| Crystal | Space group | System | Functional | Remark | Result |
|---|---|---|---|---|---|
| FeTi2O5(0 0 1) surface | Cmcm | 15.0 Å film | DFT-r2SCAN | - | net magnetization 0.50 μB per atom |
| Zr2Rh2In(1 0 0) surface | P4/mbm | 11.2 Å film | optB88-vdW | - | density of electronic states g(E) within roughly 0.2 eV on either side of the Fermi level 0.582 states/eV per atom |
| Co2PtNiCu4(11-20) surface | P3m1 | 3.8 Å film | r2SCAN+rVV10 | - | work function φ 4.61 eV |
| Mn2FeCoN4 | I-4 | Zn incorporated on the Mn sublattice (ZnMn) (site 1 of 2), 1 in 8 | DFT-PBEsol | - | density of electronic states g(E) within roughly 0.4 eV on either side of the Fermi level 0.694 states/eV per atom |
| V5S8 | C2/m | Ta incorporated on the vanadium sublattice (Ta_{V}) (site 2 of 3), 1 in 10 | DFT-HSE06 | doubtful: it includes the strain energy of another functional's geometry | substitution energy E_sub -2.61 eV |
| ordered In0.125Ga0.875P | R3m | S incorporated on the P sublattice (SP) (site 3 of 8), 1 in 24 | PET-OMat-S (machine-learned potential) | - | substitution energy E_sub -0.02 eV |
| MgGaAlO4 | C2/m | neutral Ga vacancy (VGa), 42-atom cell, from the pure elements | DFT-r2SCAN | - | formation enthalpy 8.90 eV |
| Nb7Ru(1 0 0) surface | I4/mmm | 9.1 Å film | DFT-PBEsol | - | E_surf 2.50 J m-2 |